compound & space group & case & theory & result \\
\hline
inverse perovskite Sc3AlC & - & - & r2SCAN meta-GGA & arithmetic mean of the Voigt and Reuss shear moduli 90.11 GPa; polycrystalline Young's modulus (Hill) 210.4 GPa; elastic stiffness constant C11 233.3 GPa; elastic stiffness constant C12 41.64 GPa; elastic stiffness constant C44 86.49 GPa; VRH Poisson's ratio 0.168 \\
SrCO3 (strontium carbonate) & No. 160 & ε_[1-100] = -1%, uniaxial & HSE12s & theoretical E_gap 6.68 eV \\